Formula & Space group & System & Functional & Remark & Result \\
\hline
isolated neutral S–Kr diatomic system & - & ΔE = E_pair − ΣE_atom, lowest electronic state identified & scalar-relativistic LDA & not checked against measurements & interaction energy at a separation of 1.1 Å 75.16 eV; interaction energy at a separation of 1.2 Å 48.71 eV; interaction energy at a separation of 1.3 Å 31.18 eV; interaction energy at a separation of 1.4 Å 19.71 eV; interaction energy at a separation of 1.5 Å 12.29 eV; interaction energy at a separation of 1.6 Å 7.518 eV \\
the gas-phase reaction HCOOH → COOH + H & - & - & r2SCAN-D4//PBE0-D3(BJ) & not checked against measurements & ΔrH(298 K) 394.1 kJ/mol \\
(0001) surface of ruthenium with all fcc hollow sites occupied by hydrogen atoms & - & MoCl5 adsorbed, slab cell with a surface area of 1.01 nm² & optB88-vdW//r2SCAN+rVV10 & not checked against measurements; crowded by its periodic images; the adsorbed molecule is an ion & molecular adsorption energy (negative if bound) -0.78 eV \\
N2 as a molecular interstitial in an amorphous In2O3 matrix & - & at a void-edge site hosting molecular N2 at q = 0, neither N coordinated to a metal, EF = EC, N2 gas reference & HISS & a learned potential made the glass; not checked against measurements; without dispersion; one site in one model & E_form, charge state 0 1.21 eV \\
Ga2O3 (amorphous) & - & Ga atom (bonded to 4 O; 3.69 Å from the defect) (the higher in shift of 2 such) at an O vacancy holding two H (charge +2; as one H on metal and a hydroxyl; the missing O was bonded to 4 Ga; nearest metals Ga at 1.8 Å, Ga at 2.1 Å, Ga at 2.2 Å, Ga at 2.4 Å and Ga at 3.3 Å) & r²SCAN & not checked against measurements; a learned potential made the glass; without the cell's charged background, about 0.2 eV higher per unit of positive charge; with the core hole its sign may differ & Ga 1s binding energy shift in the initial-state approximation, relative to the Ga mean in the pristine film 0.18 eV; change in the atom's initial-state Ga 1s binding energy on introducing the defect 0.07 eV \\
ZrNi4P2 & P42/mnm & r2SCAN structure & r²SCAN & - & vF (Fermi-surface average) 2.70 ×10⁵ m/s \\
α-cristobalite SiO2(101) surface with 4.9 single silanol groups per nm² & - & C atom (in C7H11NZr; bonded to 3 H and N; one of 2 alike) of the adsorbed product of the step O-Zr(C5H5)(NMe2)2* + H → O-Zr(C5H5)(NMe2)* + HNMe2 (earlier: ZrCp(NMe2)3 binds at O-H and loses NMe2 as HNMe2), adsorbed at an areal density of 0.61/nm² & r2SCAN+rVV10 & the product may have lower forms & minimum C–H bond length 1.09 Å; longest C-H bond distance 1.10 Å; bond distance R(C–N) 1.46 Å; height above the topmost non-hydrogen atom of the adsorbate-free surface 1.4 Å \\
a free-standing (001) film of 6 cation layers cut from monoclinic (P21/c) Hf0.5Zr0.5O2 & - & Hf and Zr in alternate planes, with 1 × (3 O replaced by 2 N) on each face per 27 Å² cell & r2SCAN+rVV10 & the same calculation in HSE06 missed its lab check; the k-mesh can miss a band edge & IP (bulk VBM, higher-vacuum-level side) 8.03 eV; ionisation potential from the bulk valence band maximum at the lower-vacuum-level face 7.95 eV \\
RuF4(H2O)2⁻ (aq) & - & spin-1/2 octahedral complex & B3LYP-D4/C-PCM with no outer waters & - & d(Ru–F) 1.989 Å; Ru–O distance to the aqua ligand 2.115 Å \\
Si(001)-2×1 with all other surface sites capped by H & - & band of the Si-H stretch of SiH2 bonded to C and Ge (2 modes per cell) at the reacting site after the step SiH3CH3(g) → SiH2CH3* + H* (at the two atoms of one dimer (bare Ge and bare Ge)), A_cell = 2.4 nm² & GGA-PBEsol & the product may have lower forms & intensity-weighted average harmonic wavenumber 2122 cm-1 \\
O2 adsorbed on Pt(111) & - & - & rev-vdW-DF2 & this method missed its lab check & ΔE_ads (negative for stable adsorption) -0.86 eV; formation energy relative to H2O(g) and H2(g) 3.99 eV \\
InAs (F-43m) with 6.25% of the As atoms replaced by Se (1.1×10²¹ cm⁻³) & - & periodically repeated neutral dopants, r2SCAN+rVV10 lattice constants of the pristine host, site symmetry -43m & r²SCAN & not checked against measurements & average Se nearest-neighbor distance 2.732 Å; Se off-centering distance 0.00 Å; mean bond distance between the atom to be replaced and its first neighbours in the perfect host crystal 2.634 Å \\
rutile stannic oxide & #136 & oxygen vacancies, neutral, defect concentration 1 × 10²⁰ cm⁻³ & HSE06 (partly with r2SCAN force constants) + T-matrix and Boltzmann transport & the same calculation in r2SCAN missed its lab check; a lower structure may have been missed; this charge state may not be the stable one & κ_lat perpendicular to c at 300 K 24.5 W/(m K); lattice thermal conductivity along the c axis at 300 K 37.0 W/(m K) \\
amorphous oxide with a metal composition of In:Ga:Zn = 2:1:2 & - & Zn atom (bonded to 4 O; 3.68 Å from the defect) at an O vacancy (charge 0; the missing O was bonded to 1 In, 1 Ga and 2 Zn; nearest metals Zn at 1.5 Å, Ga at 1.7 Å, In at 1.9 Å, Zn at 2.6 Å and Zn at 3.6 Å) & HSE06 on r2SCAN geometries & such values missed their lab check; a learned potential made the glass; the sign means little, as η is near 1 & C_Q(⁶⁷Zn) -29.7 MHz \\
unpassivated germanium (100) in the p(2×2) tilted-dimer structure & - & Cl atom (in Cl3Hf; bonded to Hf; Cl-Hf 2.29 Å) of the adsorbed product of the step HfCl4 → HfCl3* + Cl*, adsorbed at an areal density of 0.78/nm² & r2SCAN on r2SCAN+rVV10 geometries & the product may have lower forms & ground-state q_Bader(Cl) -0.55 e \\
reaction TaCp(CO)4* → TaCp(CO)3* + CO* on Al-terminated Al3Ta(110) & - & - & harmonic transition-state theory on optB88-vdW//rev-vdW-DF2 & the same calculation in rev-vdW-DF2 missed its lab check on barriers & log10 of the forward rate constant in s⁻¹ at 200 °C 9.4; log10 of the forward rate constant in s⁻¹ at 300 °C 9.8; log10 of the forward rate constant in s⁻¹ at 400 °C 10.0; lg(k_rev/s⁻¹) at 300 °C, site-normalised, unit coverages 0.7; log10 of the reaction probability per gas-surface collision at 300 °C -1.2 \\
a-HfO2/a-SiO2 interface with a nearby oxygen vacancy & - & 1.2 Å into the amorphous HfO2 from interface 1, total charge 0, reaction: the O vacancy + H2 → 2 H on its cations & r2SCAN + harmonic transition-state theory & one path at one site in one model; the H2 is bound to the site; only H's modes are counted; no tunnelling; not checked against measurements & hydrogen/deuterium rate ratio of the forward reaction at 125 °C 2.1; hydrogen/deuterium rate ratio of the forward reaction at 400 °C 1.9; KIE (kH/kD) of the reverse reaction at 125 °C 1.8; KIE (kH/kD) of the reverse reaction at 400 °C 1.5 \\
perovskite-phase SrTiO3 with Ba occupying 4 of the Sr sites in 8 formula units & - & one quasi-random cell, (001) film clamped to the lattice of SrRuO3, space group P42mc, pseudocubic axes a ≤ b, single domain at 0 K and fixed strain & GGA-PBEsol & the same calculation in r2SCAN+rVV10 missed its lab check; for one orientation of the dopants; the cell is polar, so this may be a frozen ferroelectric's response; r2SCAN+rVV10 missed a lab check of how strain shifts anatase's soft mode; omits the quantum motion that keeps real SrTiO3 non-polar & through-thickness polarization induced by a 1 MV/cm field (polarity with the stronger response) 3.72 μC/cm2; energy stored per unit volume at a through-thickness field of 1 MV/cm of the softer polarity 1.90 J/cm³ \\
polar orthorhombic (Pca21) ZrO2 with Ba on 3.12% of the cation sites and compensating vacancies on 1.56% of the O sites & - & (001) film at +1% biaxial strain, one quasi-random Zr31BaO63 cell, lowest unconstrained path found for polarization reversal in 32 formula units & GGA-PBEsol & not checked against measurements & polarization switching barrier 28.3 meV per formula unit \\
amorphous ternary oxide containing indium and gallium in a mole ratio of 2 to 1 & - & In atom (with a share of the trapped electrons; neighbours O at 2.09, 2.25, 2.35, 2.40, 2.42 and 2.46 Å; nearest metal In at 2.90 Å; 6.41 Å from the defect) at interstitial H (charge -1; as a hydroxyl; nearest metals Ga at 2.3 Å, In at 2.6 Å, Ga at 2.7 Å, In at 3.0 Å and Ga at 3.5 Å) & r²SCAN & such values missed their lab check, which had only other elements; a learned potential made the glass; it may ionize in a larger cell; metals trap two of the electrons, and in HSE06 such forms are almost never as stable as charge +1; includes a lasting rearrangement of the glass & ¹¹⁵In NQCC (C_Q) -272 MHz; η (EFG) 0.60 \\
Si0.5Ge0.5(100)-(2×1), with one F on each dimer atom & - & etch step (*Si)2GeF2 + F(g) → (*Si)GeF3 + *Si• (F• breaking the Ge-Si back bond, from the Ge side; once the site has reacted with 1 F2), at a site where one Ge atom starts bonded to F at 1.72, F at 1.77, Si at 2.39, Si at 2.40 Å, 1.22 nm² cell & r2SCAN+rVV10 & one random arrangement of the alloy; the path was followed in a higher electronic state & zero-point energy correction to the reaction energy, from separated reactants to product 0.05 eV \\
gas-phase reaction BMe2I → BMeI + Me & - & - & a collision-limit estimate on PBE0-D3(BJ) & not checked against measurements & maximum possible log10 k∞ at 200 °C, k∞ in s⁻¹ -28.1; maximum possible log10 k∞ at 300 °C, k∞ in s⁻¹ -19.9; maximum possible log10 k∞ at 400 °C, k∞ in s⁻¹ -14.2 \\
a free-standing (111) film of 5 cation layers cut from polar orthorhombic (Pca21) ZrO2 & - & polar axis c, with 4 HF taken up on each face per 46 Å² cell & one-shot HSE06 on r2SCAN+rVV10 orbitals and geometries & this method missed its lab check; some molecules are loosely bound and turn easily; sensitive to the arrangement of H; the k-mesh can miss a band edge & ionisation energy from the bulk band edge (polarisation's positive face) 7.33 eV; bulk-referenced IP on the negative side of the polarization 9.59 eV \\
TlPd2 & #62 & r2SCAN-optimized geometry with lattice parameters b < a < c & r2SCAN + Boltzmann transport with a constant mean free path & not checked against measurements & transverse ordinary magnetoresistance Δρ/ρ0 (three-axis mean, B × mean free path = 100 T·nm) 2.4 %; transverse ordinary magnetoresistance Δρ/ρ0 (three-axis mean, B × mean free path = 1000 T·nm) 52 %; orbital contribution to the longitudinal magnetoresistance at Bλ = 100 T nm, averaged over x, y and z 1.6 %; orbital contribution to the longitudinal magnetoresistance at Bλ = 1000 T nm, averaged over x, y and z 31 % \\